Simulation summary

hybrid DFT (HSE06) gives a gallium substitutional on silicon neighboring a boron substitutional on silicon in alpha-quartz silica (charge -1, spin 1/2, about C1 symmetry, nucleus: O with 1 B at 1.44 Å and 1 Si at 1.60 Å, 2.3 Å from the atom with the most spin) an oxygen-17 hyperfine interaction tensor eigenvalue closest to zero of -4.49 MHz, a ¹⁷O principal hyperfine coupling constant (middle by magnitude) of -4.98 MHz, an oxygen-17 hyperfine interaction tensor eigenvalue farthest from zero of -42.4 MHz and a core spin-polarisation contribution to A_iso(¹⁷O) of 10.0 MHz. hybrid DFT (HSE06) predicts that a manganese substitutional on hafnium in monoclinic hafnium oxide (P21/c) (charge -2, spin 5/2, about C1 symmetry, nucleus: O with 3 Hf at 2.08 to 2.20 Å and 1 Mn at 2.34 Å, 2.34 Å from the atom with the most spin) has an oxygen-17 hyperfine interaction tensor eigenvalue closest to zero of -4.22 MHz, a ¹⁷O principal hyperfine coupling constant (middle by magnitude) of -4.52 MHz, an oxygen-17 hyperfine interaction tensor eigenvalue farthest from zero of -7.84 MHz and a core spin-polarisation contribution to A_iso(¹⁷O) of 0.57 MHz.